First-principles data

- F-43m SiGe containing 7.3×10²⁰ cm⁻³ of In_Si defects (3.12% of Si sites), chemically ordered alloy, periodic neutral impurities, r2SCAN lattice of the undoped host, spin-orbit coupling neglected: LAK on r²SCAN geometries (remark: not checked against measurements) energy of the L-point electron valley measured from the conduction-band edge, without doping 0.451 eV, L-valley energy shift with respect to the CB edge due to doping 0.020 eV
- F-43m SiGe containing 3.7×10²⁰ cm⁻³ of Ga_Si defects (1.56% of Si sites), chemically ordered alloy, periodic neutral impurities, r2SCAN lattice of the undoped host, spin-orbit coupling neglected: LAK on r²SCAN geometries (remark: not checked against measurements) energy of the L-point electron valley measured from the conduction-band edge, without doping 0.451 eV, L-valley energy shift with respect to the CB edge due to doping -0.004 eV
- F-43m SiGe with [In_Si] = 1.5×10²¹ cm⁻³ (6.25% of Si sites), chemically ordered alloy, periodic neutral impurities, r2SCAN lattice of the undoped host, spin-orbit coupling neglected: LAK on r²SCAN geometries (remark: not checked against measurements) energy of the L-point electron valley measured from the conduction-band edge, without doping 0.450 eV
- F-43m GaAs containing 3.4×10²⁰ cm⁻³ of Be_Ga defects (1.56% of Ga sites), regularly spaced neutral dopants, constrained to the pristine r2SCAN cell, no SO coupling: LAK on r²SCAN geometries (remark: not checked against measurements) energy of the L-point electron valley measured from the conduction-band edge, without doping 0.271 eV, L-valley energy shift with respect to the CB edge due to doping -0.007 eV
- F-43m SiGe containing 8.7×10²⁰ cm⁻³ of B_Ge defects (3.7% of Ge sites), chemically ordered alloy, periodic neutral impurities, r2SCAN lattice of the undoped host, spin-orbit coupling neglected: HSE06 on r²SCAN geometries (remark: not checked against measurements) energy of the L-point electron valley measured from the conduction-band edge, without doping 0.430 eV, L-valley energy shift with respect to the CB edge due to doping -0.018 eV
- SiGe (F-43m) with In on 0.926% of the Ge sites (2.2×10²⁰ cm⁻³), ordered alloy, periodic array of neutral dopants, at the undoped r2SCAN lattice, no spin-orbit coupling: DFT (r2SCAN) (remark: not checked against measurements) energy of the L-point electron valley measured from the conduction-band edge, without doping 0.421 eV, L-valley energy shift with respect to the CB edge due to doping 0.003 eV
- GaAs (F-43m) with S on 1.56% of the As sites (3.4×10²⁰ cm⁻³), periodic array of neutral dopants, at the undoped r2SCAN lattice, no spin-orbit coupling: TASK on r²SCAN geometries (remark: not checked against measurements) energy of the L-point electron valley measured from the conduction-band edge, without doping 0.338 eV, L-valley energy shift with respect to the CB edge due to doping 0.062 eV
- F-43m GaAs with [Be_Ga] = 1.4×10²¹ cm⁻³ (6.25% of Ga sites), regularly spaced neutral dopants, constrained to the pristine r2SCAN cell, no SO coupling: HSE06 on r²SCAN geometries (remark: not checked against measurements) energy of the L-point electron valley measured from the conduction-band edge, without doping 0.414 eV, L-valley energy shift with respect to the CB edge due to doping -0.044 eV
- F-43m SiGe containing 2.2×10²⁰ cm⁻³ of In_Si defects (0.926% of Si sites), chemically ordered alloy, periodic neutral impurities, r2SCAN lattice of the undoped host, spin-orbit coupling neglected: TASK on r²SCAN geometries (remark: not checked against measurements) energy of the L-point electron valley measured from the conduction-band edge, without doping 0.541 eV, L-valley energy shift with respect to the CB edge due to doping 0.001 eV
- F-43m SiGe with [Pb_Si] = 1.5×10²¹ cm⁻³ (6.25% of Si sites), chemically ordered alloy, periodic neutral impurities, r2SCAN lattice of the undoped host, spin-orbit coupling neglected: LAK on r²SCAN geometries (remark: not checked against measurements) energy of the L-point electron valley measured from the conduction-band edge, without doping 0.450 eV, L-valley energy shift with respect to the CB edge due to doping -0.006 eV
- GaAs (F-43m) with Sn on 3.12% of the Ga sites (6.9×10²⁰ cm⁻³), periodic array of neutral dopants, at the undoped r2SCAN lattice, no spin-orbit coupling: DFT (r2SCAN) (remark: not checked against measurements) energy of the L-point electron valley measured from the conduction-band edge, without doping 0.409 eV, L-valley energy shift with respect to the CB edge due to doping 0.002 eV
- F-43m GaAs containing 8.1×10²⁰ cm⁻³ of Se_As defects (3.7% of As sites), regularly spaced neutral dopants, constrained to the pristine r2SCAN cell, no SO coupling: DFT (r2SCAN) (remark: not checked against measurements) energy of the L-point electron valley measured from the conduction-band edge, without doping 0.410 eV, L-valley energy shift with respect to the CB edge due to doping 0.050 eV
- SiGe (F-43m) with N on 3.7% of the Si sites (8.7×10²⁰ cm⁻³), ordered alloy, periodic array of neutral dopants, at the undoped r2SCAN lattice, no spin-orbit coupling: DFT (r2SCAN) (remark: not checked against measurements) energy of the L-point electron valley measured from the conduction-band edge, without doping 0.421 eV, L-valley energy shift with respect to the CB edge due to doping 0.118 eV
- F-43m SiGe containing 7.3×10²⁰ cm⁻³ of In_Ge defects (3.12% of Ge sites), chemically ordered alloy, periodic neutral impurities, r2SCAN lattice of the undoped host, spin-orbit coupling neglected: HSE06 on r²SCAN geometries (remark: not checked against measurements) energy of the L-point electron valley measured from the conduction-band edge, without doping 0.427 eV, L-valley energy shift with respect to the CB edge due to doping 0.019 eV
- F-43m SiGe containing 3.7×10²⁰ cm⁻³ of C_Ge defects (1.56% of Ge sites), chemically ordered alloy, periodic neutral impurities, r2SCAN lattice of the undoped host, spin-orbit coupling neglected: DFT (r2SCAN) (remark: not checked against measurements) energy of the L-point electron valley measured from the conduction-band edge, without doping 0.421 eV, L-valley energy shift with respect to the CB edge due to doping -0.066 eV